## Pnna GeAsSe(001) on P-3m1 MgBr2(0001)
r²SCAN+rVV10 results
W$_{sep}$: 0.190 J/m²
d$_{min}$ (film–substrate): 3.70 Å
interface dipole potential step ΔV: 0.0746 eV

## film of I4/mmm zirconium dihydride (101) on I4$_1$/amd BaCu$_2$O$_2$(100)
r²SCAN+rVV10 results
remark: this method failed a lab check: work of separation
W$_{sep}$: 1.19 J/m²